the gas-phase abstraction MoCl4 + GeH3 → MoCl3 + GeH3Cl by ωB97M-V//ωB97X-D3(BJ) (remark: this method missed its lab check on activation energies) => enthalpy change from separated reactants to the quartet-path TS at 298 K -30.7 kJ mol⁻¹
the gas-phase protolysis W(NH2)3Cl2 + NH3 → W(NH2)4Cl + HCl by r²SCAN-D4//ωB97X-D3(BJ) (remark: the same calculation in ωB97M-V missed its lab check on activation energies; the saddle lies below the separated products; strong spin-orbit coupling is left out) => activation enthalpy ΔH‡ at 298 K for the doublet pathway from isolated reactants 14.6 kJ mol⁻¹